Computed values

- rhombohedral Ni3 O6 Po1 (space group R3): r2SCAN+U magnetic moment 0.20 μB/atom
- Hf2RhPt9 (space group P4/mmm): r2SCAN magnetic moment 0.00 μB/atom
- orthorhombic In2 Ti1 Zr3 (space group Cmmm): r2SCAN magnetic moment 0.00 μB/atom
- monoclinic Ag3 Cl2 F6 Mn1 (space group C2/m): r2SCAN+U magnetic moment 0.00 μB/atom
- NiPdUO6 (space group P42nm): r2SCAN+U magnetic moment 0.00 μB/atom
- hexagonal Ag1 Al1 Sc1 (space group P-6m2): r2SCAN magnetic moment 0.09 μB/atom
- orthorhombic Fe1 Ir5 (space group Cmmm): r2SCAN magnetic moment 0.00 μB/atom
- triclinic Br8 Ca1 Li2 Np1 (space group P-1): r2SCAN+U magnetic moment 0.25 μB/atom
- orthorhombic Co1 In4 La1 (space group Pmma): r2SCAN magnetic moment 0.00 μB/atom
- hexagonal C1 Ge1 Pu3 (space group P6_3/mmc): r2SCAN magnetic moment 3.20 μB/atom
- orthorhombic Cr1 Ru5 (space group Amm2): r2SCAN magnetic moment 0.00 μB/atom
- orthorhombic F8 Ga1 Mo1 Na2 (space group Cmmm): r2SCAN+U magnetic moment 0.25 μB/atom
- monoclinic Fe2 Ni5 Pt5 (space group C2/m): r2SCAN magnetic moment 1.03 μB/atom
- rhombohedral C1 Cr2 Pd1 (space group R3m): r2SCAN magnetic moment 0.04 μB/atom
- orthorhombic Na2 Np1 O4 (space group Pbam): r2SCAN+U magnetic moment 0.00 μB/atom
- tetragonal Cr1 Cu4 Se4 (space group I-42m): r2SCAN magnetic moment 0.22 μB/atom